Simulation summary

In₅As₂Sb₃ (#160) was studied in DFT (r2SCAN), where its heat of formation equals -0.28 eV atom⁻¹.
Within DFT-PBEsol, the hafnium nickel silicide HfNiSi (#216) is found to have a lowest zone-centre optic mode frequency (negative when imaginary) of 247.5 1/cm.
A (100)-oriented surface of Ge₄S₃Se₅ (#5) (film thickness 15.3 Å) was studied in PBE0@PBE, where its CBM depth below vacuum equals 3.77 eV.
A (110)-oriented surface of LaSO (#64) (film thickness 10.7 Å) was studied in BLYP+D3(BJ), where its ionisation energy equals 3.19 eV.
Within rev-vdW-DF2, a sheet of GeBiSbTe4 (R3m) (2 layers) is found to have a calculated bandgap energy of 0.47 eV. Experiment gives bulk GeBiSbTe4 (trigonal, R-3m) a band gap of 0.2 eV.
Within DFT (LDA), a neutral W monovacancy in niobium tungsten aluminum carbide NbWAlC (#187) (32-atom simulation cell) is found to have a N(E) within ~0.4 eV of E_F of 0.372 states/eV per atom.
Within DFT-PBE, SiGe (#187) is found to have a calculated bandgap energy of 0.34 eV. In the lab, Si0.5Ge0.5 (alloy, amorphous) shows an optical gap of 1.43 eV (film, hydrogenated a-Si,Ge:H, about 50 at.% Ge, magnetron sputtered, Tauc plot).
Within SCAN, the strontium molybdenum chromium oxide Sr₂MoCrO₆ (#123) (remark: not the ground state) is found to have a net magnetization of 0.26 Bohr magnetons per atom.
Within DFT (LDA), SnSi4Ge5 (I-4) is found to have a G_VRH of 53.04 GPa, a VRH Young's modulus of 130.1 GPa, an elastic stiffness constant C11 of 140.4 GPa and an elastic stiffness constant C12 of 43.52 GPa.
Within DFT-PBE, a neutral Nb monovacancy in niobium molybdenum boride NbMoB₄ (#191) (24-atom simulation cell) is found to have a N(E) within ~0.4 eV of E_F of 0.357 states/eV per atom.
KAgCu6O4 (R-3m) was studied in PW91 (remark: doubtful: it includes the strain energy of another functional's geometry), where its heat of formation equals -0.45 eV atom⁻¹.
Within DFT-PBE, the (001) surface of diamond-cubic Ge (Fd-3m) (7.1 Å film, hydrogen-capped) is found to have a CBM depth below vacuum of 3.42 eV.
Within DFT-PBE, the aluminum gallium arsenide AlGa₅As₆ (#8) is found to have an a of 7.057 Å, a lattice constant b of 12.22 Å, a c of 7.056 Å, a crystallographic density D_x of 4.775 g cm⁻³, an average nearest-neighbor distance of 2.491 Å and a lattice angle β of the conventional cell of 109.5 deg.
Within DFT (r2SCAN), a neutral Hf monovacancy in hafnium zirconium titanium oxide Hf₂ZrTiO₈ (#121) (24-atom simulation cell) is found to have an average outward displacement of the defect's nearest neighbors of 0.338 Å and a largest displacement magnitude among host-lattice atoms of 0.814 Å.
A (11-20)-oriented surface of hafnium zirconium nitride HfZrN₂ (#187) (film thickness 4.7 Å) was studied in DFT (LDA), where its work function Φ equals 3.90 eV.
Na3Y3Se5S (Cm) was studied in DFT (r2SCAN), where its calculated bandgap energy equals 2.34 eV.